| crystal | system | theory | remark | ¹⁷O quadrupolar coupling constant C_Q [MHz] | quadrupole asymmetry parameter η |
|---|---|---|---|---|---|
| InGaZnO4 in the amorphous phase | O atom (bonded to 1 In, 1 Ga and 2 Zn; 2.71 Å from the defect) at interstitial H (charge -1; as H on metal; nearest metals In at 1.7 Å, Ga at 2.4 Å, In at 2.6 Å, In at 3.1 Å and In at 3.2 Å) | r2SCAN | such values missed their lab check; a learned potential made the glass; usually not the lowest form at this charge | 1.83 | 0.89 |